First-principles data

Calculations on the etch step *RuCl3 + *Cl → RuCl4(g) (the Ru is an adatom, and takes Cl from the terrace) on Ru(0001) + 1.0 Cl nm⁻² (terrace) (1.01 nm² surface cell) with rev-vdW-DF2//r2SCAN+rVV10 (remark: not checked against measurements; the initial surface has a lower form) yield a reaction energy (to the adsorbed product in its lowest form found) of -0.16 eV.